- Nb3Zr2N5 (R-3m, rhombohedral): PET-OMat-S (machine-learned potential) energy of formation -1.29 eV/atom
- Al2AsSb (P3m1, trigonal): r2SCAN+D3(BJ) (remark: doubtful: it includes the strain energy of another functional's geometry) energy of formation -0.37 eV/atom